Computed values

According to PET-OMat-S (machine-learned potential), Ta3TiRh4 (space group I4/mmm) has a lowest optical-branch frequency at the BZ center (negative for an imaginary mode) of 47.80 cm-1.